Task: estimate the PBEsol on HSE06 geometries result for a vacancy–O defect pair (v_{B}–O_{N}) in BN (F-43m) (charge +1, spin 3/2, about C3v symmetry, nucleus: B with 4 N at 1.53 to 1.57 Å, 1.53 Å from the atom with the most spin, mean of 6 alike) (remark: a state with opposed spins is lower; not HSE06's ground state).
Answer: ¹¹B Fermi contact term A_iso -4.75 MHz, axial part b of the boron-11 hyperfine tensor (where A∥ = a + 2b) 0.85 MHz, nuclear quadrupole coupling constant of ¹¹B 0.28 MHz and Voronoi spin population of the atom 0.001 electrons